With DFT (r2SCAN), we obtain for a Zn atom (bonded to 4 O; 3.86 Å from the defect) at an O vacancy (charge 0; the missing O was bonded to 1 In and 1 Ga; nearest metals In at 1.6 Å, Ga at 1.6 Å, In at 3.2 Å, Zn at 3.6 Å and Ga at 3.8 Å) in amorphous InGaZnO4 of low density (4.75 g/cm³) (remark: such values missed their lab check; a learned potential made the glass) a quadrupole coupling C_Q of ⁶⁷Zn of 22.5 MHz and a field-gradient asymmetry η of 0.09.